Calculated properties

We ran r²SCAN on Y4AgSe3 [R-3m] and found that its calculated density is 5.91 g/cm³, its decomposition energy (negative if stable) is 35 meV/atom, its cohesive energy per atom is 4.93 eV/atom and its density of states at the Fermi energy is 0.42 per eV per atom.
We ran r²SCAN on AcPdSi₃ [I4mm] and found that its calculated density is 7.18 g/cm³, its decomposition energy (negative if stable) is -8 meV/atom, its cohesive energy per atom is 5.00 eV/atom and its density of states at the Fermi energy is 0.23 per eV per atom.
When TiTeS [P3̄m1] is calculated with r2SCAN+rVV10, the calculated density is 4.83 g/cm³, the cohesive energy per atom is 4.68 eV/atom and the density of states at the Fermi energy is 0.293 per eV per atom.
When Rb₂CuVS₄ [Fddd] is calculated with r²SCAN, the calculated density is 3.19 g/cm³, the decomposition energy (negative if stable) is -24 meV/atom and the cohesive energy per atom is 3.95 eV/atom.